Simulation summary

When ScY<sub>2</sub>K<sub>3</sub>S<sub>6</sub> [C2/m] is calculated with r2SCAN, of the electrons alone, at long wavelengths, the refractive index is 2.153 and the birefringence is 0.281.